Calculated properties

Formula, Symmetry, System, Functional, Remark, Result
Ti5Si3 (pentatitanium trisilicide), P6_3/mcm, "Mn5Si3 prototype, [2-1-10] tensile loading, all other stresses zero", DFT (r2SCAN), "run without spin, though a magnetic state lies lower at the highest stress", relative change in volume ΔV/V_0 under 15% tensile strain 8.9 %; relative change in volume ΔV/V_0 under 17.5% tensile strain 10.4 %; relative change in volume ΔV/V_0 under 20% tensile strain 12.2 %; relative change in volume ΔV/V_0 under 22.5% tensile strain 14.0 %
NiSi2 (nickel disilicide), Fm-3m, "CaF2 prototype, tensile axis ∥ [110], all other σ_ij = 0", DFT (r2SCAN), past the first instability in r2SCAN, relative change in volume ΔV/V_0 under 17.5% tensile strain 8.3 %; relative change in volume ΔV/V_0 under 20% tensile strain 10.0 %; relative change in volume ΔV/V_0 under 22.5% tensile strain 11.6 %; relative change in volume ΔV/V_0 under 25% tensile strain 13.0 %; relative change in volume ΔV/V_0 under 27.5% tensile strain 12.5 %
Ge, Fd-3m, "ordered alloy with Be on 1 of 16 Ge sites, neutral Ge15Be cell of symmetry F-43m, in shear on (111) along [11-2], other stresses relaxed", DFT (r2SCAN), -, shear-induced dilatation at 42% shear strain -4.0 %
Cu (copper), Fm-3m, "ordered substitutional alloy with Nb occupying 1/16 of the Cu sites, neutral Cu15Nb cell of space group Im-3m, uniaxial tension along [110], other stress components relaxed", DFT (r2SCAN), -, relative change in volume ΔV/V_0 under 1% tensile strain 0.2 %; relative change in volume ΔV/V_0 under 2.5% tensile strain 0.6 %; relative change in volume ΔV/V_0 under 5% tensile strain 1.0 %; relative change in volume ΔV/V_0 under 6.2% tensile strain 1.1 %; relative change in volume ΔV/V_0 under 7.5% tensile strain 1.1 %; relative change in volume ΔV/V_0 under 10% tensile strain 0.8 %
W, Im-3m, "ordered alloy with Hf on 1 of 16 W sites, neutral W15Hf cell of symmetry Pm-3m, in tension along [100], other stresses relaxed", DFT (r2SCAN), -, relative change in volume ΔV/V_0 under 1% tensile strain 0.5 %; relative change in volume ΔV/V_0 under 2.5% tensile strain 1.2 %; relative change in volume ΔV/V_0 under 5% tensile strain 2.3 %; relative change in volume ΔV/V_0 under 7.5% tensile strain 3.3 %; relative change in volume ΔV/V_0 under 10% tensile strain 4.1 %; relative change in volume ΔV/V_0 under 12.5% tensile strain 4.9 %
NiSi (nickel monosilicide), Pnma, "MnP structure with b < a < c, strained uniaxially along the (001) normal, no lateral cell relaxation", DFT (r2SCAN), -, relative change in volume ΔV/V_0 under 1.2% tensile strain 1.2 %; relative change in volume ΔV/V_0 under 3% tensile strain 3.0 %; relative change in volume ΔV/V_0 under 6% tensile strain 6.0 %; relative change in volume ΔV/V_0 under 9% tensile strain 9.0 %
Ru, P63/mmc, "ordered alloy with Mn on 1 of 16 Ru sites, neutral Ru15Mn cell of symmetry P-6m2, in tension along [0001], other stresses relaxed", DFT (r2SCAN), -, relative change in volume ΔV/V_0 under 1% tensile strain 0.6 %; relative change in volume ΔV/V_0 under 2.5% tensile strain 1.5 %; relative change in volume ΔV/V_0 under 5% tensile strain 3.2 %; relative change in volume ΔV/V_0 under 7.5% tensile strain 4.9 %; relative change in volume ΔV/V_0 under 8.8% tensile strain 5.7 %; relative change in volume ΔV/V_0 under 10% tensile strain 6.5 %
PtAl2 (platinum dialuminide), Fm-3m, "CaF2 prototype, tensile axis ∥ [111], constant hydrostatic P = 4 GPa, other σ_ij relaxed, σ = ε = 0 under pressure alone", DFT (r2SCAN), -, relative change in volume ΔV/V_0 under 1% tensile strain 0.3 %; relative change in volume ΔV/V_0 under 2.5% tensile strain 0.6 %; relative change in volume ΔV/V_0 under 5% tensile strain 1.3 %; relative change in volume ΔV/V_0 under 7.5% tensile strain 1.9 %; relative change in volume ΔV/V_0 under 10% tensile strain 2.3 %; relative change in volume ΔV/V_0 under 12.5% tensile strain 2.5 %
KTaO3, Pm-3m, "cubic perovskite structure, in shear on (110) along [1-10], other stresses relaxed", DFT (r2SCAN), past the first instability in r2SCAN, shear-induced dilatation at 1.4% shear strain 0.0 %; shear-induced dilatation at 3.5% shear strain 0.2 %; shear-induced dilatation at 7% shear strain 0.7 %; shear-induced dilatation at 10.5% shear strain 1.5 %; shear-induced dilatation at 14% shear strain 2.6 %; shear-induced dilatation at 17.5% shear strain 4.0 %
Si3N4 (silicon nitride), P31c, "α-Si3N4-type, tension along [2-1-10] under uniaxial stress", DFT (r2SCAN), -, relative change in volume ΔV/V_0 under 1% tensile strain 0.5 %; relative change in volume ΔV/V_0 under 2.5% tensile strain 1.3 %; relative change in volume ΔV/V_0 under 5% tensile strain 2.6 %; relative change in volume ΔV/V_0 under 7.5% tensile strain 3.9 %; relative change in volume ΔV/V_0 under 10% tensile strain 5.1 %; relative change in volume ΔV/V_0 under 12.5% tensile strain 6.4 %
TiB2 (titanium diboride), P6/mmm, "AlB2 prototype, [2-1-10] tensile loading, all other stresses zero", DFT (r2SCAN), past the first instability in r2SCAN, relative change in volume ΔV/V_0 under 20% tensile strain 15.7 %; relative change in volume ΔV/V_0 under 22.5% tensile strain 17.6 %; relative change in volume ΔV/V_0 under 25% tensile strain 19.6 %; relative change in volume ΔV/V_0 under 27.5% tensile strain 21.6 %; relative change in volume ΔV/V_0 under 30% tensile strain 23.4 %; relative change in volume ΔV/V_0 under 32.5% tensile strain 25.4 %
Ni, Fm-3m, "in shear on (001) along [110], other stresses relaxed", DFT-PBEsol, -, shear-induced dilatation at 1.4% shear strain 0.0 %; shear-induced dilatation at 3.5% shear strain 0.1 %; shear-induced dilatation at 7% shear strain 0.4 %; shear-induced dilatation at 10.5% shear strain 0.9 %; shear-induced dilatation at 14% shear strain 1.5 %